Calculated properties

When V_O–H complex near the a-Al2O3/a-SiO2 interface (0.6 Å into the a-Al2O3 from interface 1) is calculated with TASK (remark: one site in one model; includes a wider rearrangement of the stack; the same calculation in HSE06 missed its lab check), the thermodynamic charge-state transition energy (+1/-1) measured from the valence band top of amorphous Al2O3 is 4.42 eV.